r2SCAN meta-GGA run on Ge₂HfO₈Sn (Cmm2) finished: lowest zone-center optical phonon frequency (negative if imaginary) = 93.95 1/cm, average κ_L at room temperature = 15.02 W/(m·K), lattice thermal conductivity (κ_xx + κ_yy + κ_zz)/3 at room temperature with one isotope per element = 15.28 W/(m·K)
MACE-MPA-0 (machine-learned potential) run on MnNi₂Pt (P4/mmm), fixed Ni₂PtPd cell (remark: without LO-TO splitting) finished: highest phonon wavenumber at q = 0 (without LO–TO splitting) = 231 1/cm
r2SCAN meta-GGA run on AsCs₂Mg₄Na₂P₃ (I4mm) finished: directional harmonic mean hole mass ⟨1/m_h*⟩⁻¹ = 0.710 m₀, maximum zone-centre phonon frequency ω_max of the modelled cell = 376.3 1/cm, formation energy referenced to the P4mm phases of CsNaMg₂P₂ and CsNaMg₂As₂ = -4.122 meV per atom
DFT-LDA run on LiNbOsSi (F4̄3m) finished: bulk modulus = 216 GPa
HISS+SOC run on K2CdPbO4 (P2/m) finished: theoretical minimum direct energy gap = 3.336 eV, directional harmonic mean hole mass ⟨1/m_h*⟩⁻¹ = 1.469 m₀, modulus of rigidity (Hill average) = 45.44 GPa, Young's modulus E in the Hill approximation = 117.1 GPa, ν (Hill average) = 0.289, speed of sound (longitudinal, polycrystalline) = 4.900 km s⁻¹
SevenNet-l3i5 (machine-learned potential) run on C₄Cr₂HfSi (P3m1) finished: lowest zone-center optical phonon frequency (negative if imaginary) = 51.09 1/cm
r2SCAN meta-GGA run on C₂CsCu (P4/mmm) finished: atomic volume = 28.2 Å³/atom
PET-OMat-S (machine-learned potential) run on thallium hexafluoroarsenate (R3̄), (112̄0) plane strained biaxially by -1.5% finished: atomic volume = 16.6 Å³/atom
PET-OMat-S+D3(BJ) (machine-learned potential) run on Be₂Cd₂HgS₅ (R3m) (remark: without LO-TO splitting) finished: highest phonon wavenumber at q = 0 (without LO–TO splitting) = 636 1/cm
r2SCAN meta-GGA run on C₄CuGaN₃P (R3m) finished: atomic volume = 21.6 Å³/atom
r2SCAN meta-GGA run on CFe₂Si₂Y₂ (C2/m), at a pressure of 6 GPa finished: atomic volume = 14.7 Å³/atom
PET-OMat-S (machine-learned potential) run on CaSb₄Sr (P1̄) finished: formation enthalpy = -0.62 eV/atom
HISS run on PbSnTe₂ (R3m), uniaxial strain ∥ [11̄00]: -1.2% finished: theoretical bandgap energy = 0.63 eV
HSE06 hybrid DFT run on zinc metatitanate (P1̄) finished: theoretical bandgap energy = 5.09 eV; vs measured: ZnTiO3 (R-3): band gap = 3.06 eV
G0W0+BSE run on AlGa₇N₈ (P3m1) finished: BSE refractive index at 589 nm = 2.335
DFT (PBEsol) run on BaGa₂LaZn₂ (P3̄m1) finished: atomic volume = 24.7 Å³/atom
HSE06 hybrid DFT run on MgCdSeTe (R3m), at 3 GPa finished: theoretical bandgap energy = 1.92 eV
GLLB-SC run on Br₂I₂Sn (C2/c) finished: electron band mass = 1.01 m₀
DFT (PBEsol) run on FeNiTi₄ (P4/mmm) finished: atomic volume = 13.9 Å³/atom
HSEsol run on Zr2InAs (R3m) finished: atomic volume = 21.7 Å³/atom
DFT (PBEsol) run on calcium metaniobate (C2/m), (001) plane strained biaxially by -1% finished: static dielectric constant κ = 15.2; vs measured: unstrained CaNb2O6 (Pbcn): static permittivity = 22.8 (298 K, component 11, at 5-500 kHz)
HSE03 run on Al₄AsInSb₄ (R3m), [112̄0] axis strained by +1.5%, remaining dimensions unchanged finished: theoretical minimum direct energy gap = 0.316 eV
DFT (PBEsol) run on Cd₅S₂Se₃ (R3m) finished: atomic volume = 26.7 Å³/atom
r2SCAN meta-GGA run on Ge₃La₂Ni₄Zn (P4̄m2) finished: density of electronic states g(E) within roughly 0.2 eV on either side of the Fermi level = 0.629 states/eV per atom